First-principles data

Formula & Space group & Functional & Density of states within about 0.2 eV of the Fermi energy [states/eV per atom] & Mean magnitude of the group velocity on the Fermi surface [10⁵ m/s] \\
\hline
WNi & P4/mmm & DFT (LDA) & 0.864 & 4.366 \\